Calculated properties

pristine TiN(100), tetrakis(dimethylamido)hafnium adsorbed, 1.16 nm² supercell, gas pressure 10 Pa
functional: transition-state theory on rev-vdW-DF2//r2SCAN+rVV10
remark: not checked against measurements
log10 θ$_{mol}$,eq (fractional, non-reactive) at 250 °C: 0.0